PBEsol run on Mn at the Σ9 (221)[1-10] symmetric tilt grain boundary in fcc Rh, 1.15 solute atoms per nm² (remark: the same calculation in r2SCAN missed its lab check) finished: min. E_seg, E(most stable segregation site) − E(most stable site in bulk Rh) = -0.06 eV